{"formula": "Cu₂PtLa₂", "sg": "C2/m, monoclinic", "xc": "DFT (r2SCAN)", "states at the Fermi level per eV per atom of its element (La 5d)": 0.88, "states at the Fermi level per eV per atom of its element (La 4f)": 0.082, "states at the Fermi level per eV per atom of its element (Pt 5d)": 0.13, "states at the Fermi level per eV per atom of its element (Cu 3d)": 0.070}